Simulation summary

Compound	Case	Method	Remark	2D density of Sc(film)···Rh(electrode) close contacts [per nm²]	Closest Sc(film)···Rh(electrode) contact [angstrom]	Average Sc–Rh contact length (Sc in the film, Rh in the electrode) [angstrom]
RhAl/Ga₀.₆₇Sc₀.₃₃N/RhAl stack in short circuit ((0001)-oriented wurtzite film, Rh-terminated (001) electrodes)	8 cation planes thick, ordered alloy with zigzag chains of the rarer cation, CsCl-type RhAl strained to fit the film, abrupt single-domain model, at the interface that the polarization points away from	r2SCAN+rVV10	not checked against measurements	10.6	2.76	3.15